Computed values

* adsorbate-free In₂O₃(111) in the bixbyite structure, surface O atom (bonded to 3 In; 0.4 Å below the surface's top heavy atom; one of 3 alike): r2SCAN+rVV10 shortest O-In bond distance 2.10 Å, longest O–In bond length 2.15 Å